Simulation summary

When Pt6PbSb (platinum lead antimonide) [P4/mmm] is calculated with RPBE, the atomic volume is 18 Å³ per atom.
When In2AlAsSb2 [Imm2] (at 1.5 GPa) is calculated with PBE+D4, the atomic volume is 30 Å³ per atom.
We ran GGA-PBEsol on half-Heusler TiCoSb [F-43m] (at 4 GPa) and found that its atomic volume is 16 Å³ per atom.
When SnSi3 (tin silicide) [P-4m2] is calculated with PET-OMat-S (machine-learned potential), the atomic volume is 24 Å³ per atom.